Calculated properties

LiBiO₃ (lithium bismuthate) (R-3c) by PBE → crystal density 7.074 g/cm^3, average distance from each atom to its closest neighbor 1.967 angstrom, a-axis lattice constant 5.450 angstrom, unit-cell edge length c 14.45 angstrom, mean bond length between the Bi site and its 6 nearest neighbours 2.137 angstrom
ordered YSc₀.₅In₀.₅N₂ (C2/m), -1% (100) biaxial strain by PBE (remark: without LO-TO splitting) → highest phonon wavenumber at q = 0 (without LO–TO splitting) 566 1/cm